{"formula": "TaBe3", "sg": "R-3m, #166", "xc": "r2SCAN", "volume [Å³ per atom]": 10.4}
{"formula": "TiTc", "sg": "Pm-3m", "case": "(211) surface", "xc": "r2SCAN", "work function [eV]": 3.97}
{"formula": "Tm2Ir2Cu(100) surface", "sg": "Immm, #71", "xc": "r2SCAN", "work function [eV]": 3.83}
{"formula": "MgV2O5", "sg": "Cmcm", "case": "double counting: following, kelvin: 600", "xc": "r2SCAN+DMFT at 600 K, paramagnetic", "paramagnet's largest lasting local moment along one axis by DMFT [μB]": 1.00, "largest instantaneous local moment along one axis by DMFT [μB]": 1.57}
{"formula": "Gd7BiNi8O16", "sg": "C2/m, #12", "xc": "HSE06", "calculated band gap [eV]": 2.56}
{"formula": "VCr2AlB4", "sg": "Pmmm, #47", "xc": "PBEsol", "volume [Å³ per atom]": 8.6}
{"formula": "NiCu3", "sg": "Pm-3m", "case": "interstitial He", "xc": "r2SCAN", "binding energy of one added He atom [eV]": -4.08, "volume that one added He atom takes up [Å³]": 8.7, "change of the cell's net moment with one He atom added [μB]": 0.00}
{"formula": "Zn4Se3S", "sg": "P-43m, #215", "case": "Co at an interstitial site", "xc": "the study of a defect in DD-RSH-CAM (with r2SCAN's lattice and size correction)", "defect's deepest level by DD-RSH-CAM, from the nearer band edge [eV]": 1.53}
{"formula": "Nb48BeSi15", "sg": "P1, #1", "xc": "r2SCAN", "volume [Å³ per atom]": 16.9}
{"formula": "AgCd2GaSe4", "sg": "Cm, #8", "xc": "HSE06+D3", "volume [Å³ per atom]": 25.8}
{"formula": "Zr54Os17(112) surface", "sg": "Immm, #71", "xc": "r2SCAN", "surface energy [J/m²]": 1.93}
{"formula": "HfRh3B(100) surface", "sg": "Pm-3m, #221", "xc": "PBEsol", "surface energy [J/m²]": 2.41}